DFT results

crystal	symmetry	system	method	remark	result
hexagonal niobium disilicide	P6222, No. 180	Ag(Si) center, chemical-potential range limited by precipitation of the pure elements or by vacancies forming spontaneously, without other compounds as competing phases	PBEsol on r2SCAN geometries	not checked against measurements	Ag impurity formation energy in the Nb-rich limit, referenced to bulk Ag 1.24 eV; Ag impurity formation energy in the Si-rich limit, referenced to bulk Ag 2.23 eV
an O vacancy with added S near the interface of amorphous La2O3 on amorphous SiO2	-	1.8 Å into the amorphous La2O3 from interface 1	HISS	one site in one model; one charge is only metastable; the glass itself may hold the carrier; the defect moves or rebonds away from this site; includes a wider rearrangement of the stack; its depth differs with its charge; a broken-symmetry spin state; the same calculation in HSE06 missed its lab check	(0/-2) charge transition level above the VBM of amorphous La2O3 5.45 eV
breaking of the silicon-silicon bond in SiH(SiH3)2-SiH3 (a molecular model of silicon) by the F⁻ ion in water	-	explicit solvation by 2 further H2O, 1 mol dm⁻³ etchant, direct mechanism involving no adduct, as an alternative to the lowest route found	ωB97M-V/SMD//B3LYP-D4	this method missed its lab check; rough, as a constrained structure stands in for a saddle	free energy of activation ΔG_act (25 °C, max. rise from reactants or any prior minimum) 95.6 kJ/mol
cubic gallium nitride	F-43m, No. 216	tensile loading in the [110] direction, uniaxial stress state	r2SCAN meta-GGA	-	frequency of the softest non-translational phonon mode in a small supercell under 22.5% tensile strain (negative values denote imaginary modes) 3.51 THz
zinc-blende ZnS(110), with one H2S for each top Zn, a third of them split into SH and H	-	gain peak (mostly the S-H stretch of weakly hydrogen-bonded SH2 bonded to Zn; the lower in wavenumber of 2 such) in the infrared difference spectrum (after less before, reacting groups only, field normal to the surface, 20 cm-1 line width) of the step S-H* + MoO2Cl2 → S-MoO2Cl* + HCl, 1.2 nm² cell	r2SCAN+rVV10	not checked against measurements; the product may have lower forms	IR intensity gained per cell (single-line equivalent at equal height) 8.1 km/mol
Be-Ge co-doped wurtzite AlN with 25% Be and 25% Ge on the cation sites	-	zero external stress, single Al24Be12Ge12N48 SQS cell, concerted ferroelectric switching via layered hexagonal geometry	HSE06 on r2SCAN+rVV10 geometries	not checked against measurements	polarization switching barrier 373.5 meV per formula unit
clean (101) face of TiO2 in the anatase structure	-	I atom (bonded to Hf, and to Ti of the surface; one of 3 alike) of intact adsorbed HfI4, surface coverage 0.86 nm⁻²	r2SCAN ΔSCF on r2SCAN+rVV10 geometries	its lab check passed, but had no case like this	I 3d5/2 binding energy (referenced to the vacuum level of the adsorbate-free surface, calibrated to one measured line) 624.39 eV
SiMe3(OMe) adsorbed on Si(111), with one H on each top Si atom	-	intact molecule, surface coverage 0.87 nm^-2	r2SCAN+rVV10	-	surface preparation energy (distortion to the adsorption geometry) 0.00 eV; E_def(adsorbate) 0.00 eV; ΔE_int of the deformed adsorbate and slab -0.30 eV; E_c^nl contribution to E_ads -0.26 eV
acac dissociation from adsorbed Ir(acac)(CO)2 into Ir(CO)2* + acac* on Zn-precovered Ir(111) (15.5 Zn/nm²)	-	1.61 nm² cell, acac: acetylacetonate	rev-vdW-DF2	DFT didn't follow the whole path	d_TS(Ir-O), breaking bond 2.22 Å; rigid-slab imaginary frequency at the first-order saddle point, given as a positive number 121 cm^-1; Q_ads^TS (Bader, net) -1.16 e; ZPE correction to E_a,fwd -0.12 eV
free-standing (0001) film of hexagonal La2O3, space group P-3m1, 6 cation layers thick	-	Miller indices refer to a 3.9 × 3.9 × 6.1 Å cell, 2×2 supercell, clean surfaces	r2SCAN+rVV10	not checked against measurements; the k-mesh can miss a band edge	EA (bulk band edge, mean of both faces) 1.43 eV
neutral complex [NbO(C2H3O2)(C2H4O2)(OH)2(H2O)] in water	-	octahedral, singlet, ligand bound by 2 carboxyl O, protonated at carboxyl O; ligand, in any protonation state: acetate	B3LYP-D4/C-PCM with 12 explicit outer waters	-	average Nb–O(carboxyl) bond length 2.237 Å; Nb–oxo bond length (avg.) 1.738 Å; mean niobium–oxygen distance for coordinated OH⁻ 1.933 Å; average niobium–water bond length 2.209 Å; number of H-bonds donated to outer-shell waters 3; total number of HBs accepted from the outer solvating waters 4
diamond-cubic Ge	Fd-3m	Al on Ge's site next to N on Ge's site, at the measured lattice, charge -2, Cs symmetry, local vibrational mode: the highest of 5, shared by the defect's N and Al	r2SCAN meta-GGA	the cell may be too small	harmonic vibrational frequency 662 cm^-1; vibrational wavenumber in the harmonic approximation using a cell with 64 sites and a single k point 678 cm^-1; harmonic LVM frequency (defect nitrogen as ¹⁵N instead of ¹⁴N) 645 cm^-1
hydroxylated monoclinic HfO2(-111), with 2.3 terminal OH and 2.3 bridging OH per nm²	-	recoil ejection of Hf from the surface, kick along the outward normal to the Hf atom, which has 6 Hf-O bonds to the surface and lies 2.28 Å below the highest atom, 1.31 nm² cell at 0 K	r2SCAN molecular dynamics	not checked against measurements; it probably comes clear as an ion, and the cost of making it neutral is counted; may be off, as the trajectory didn't conserve energy well; it passes close to another atom; a weaker kick sends it skimming sideways, and might free it in the end; from the kinematics of one elastic head-on hit from behind, so not a sputtering threshold	min. He ion impact energy for threshold recoil 251 eV; min. Ne ion impact energy for threshold recoil 59.0 eV; min. Ar ion impact energy for threshold recoil 36.0 eV; min. Kr ion impact energy for threshold recoil 24.7 eV; min. Xe ion impact energy for threshold recoil 22.0 eV; electron beam energy at the knock-on threshold 921 keV
a-GaZnO (Ga:Zn = 2:1)	-	O atom (of a hydroxyl; neighbours Ga at 1.89 Å (which has 4 O), Zn at 2.15 Å (4 O), Zn at 2.15 Å (5 O); H at 0.977 Å; 0.98 Å from the defect) at interstitial H (charge +1; as a hydroxyl; nearest metals Ga at 2.3 Å, Zn at 2.6 Å, Zn at 2.6 Å, Ga at 3.1 Å and Zn at 3.1 Å)	HSE06 on r2SCAN geometries	such values missed their lab check; a learned potential made the glass	¹⁷O NMR quadrupolar coupling parameter C_Q -6.18 MHz; quadrupolar asymmetry parameter η_Q 0.86
a-InGaZnO4 slab with a surface OH concentration of 6.9 per nm²	-	reaction O-H* + O-TiCl3* → (O)2TiCl2* + HCl (later ligand exchange; following O-H* + TiCl4 → O-TiCl3* + HCl; the grafted Ti is bonded to one O and one OH of the surface), in-plane supercell area of 1.16 nm²	r2SCAN+rVV10	one patch of a glass that a learned potential made	computed E_LUMO − E_HOMO of the thin slab before the step (surface states counted) 1.79 eV; computed thin-slab E_g at the TS including surface states 1.85 eV; computed thin-slab E_g including surface states after reaction and desorption of any gaseous byproduct 1.83 eV
dissociation of adsorbed H2O into adsorbed OH and H on Rh(111) at an EtCp precoverage of 1.9 nm⁻²	-	in-plane cell area 1.57 nm²	harmonic transition-state theory on rev-vdW-DF2	this method missed its lab check on clean surfaces' barriers	log10 k_f(200 °C) in s⁻¹ 5.1; log10 k_f(300 °C) in s⁻¹ 6.2; log10 k_f(400 °C) in s⁻¹ 7.0; 300 °C reverse rate constant per site at unit coverages, log10(k/s⁻¹) 6.6; log10 of the unblocked reaction probability per gas-surface encounter at 300 °C (no blocking by the layer) -4.4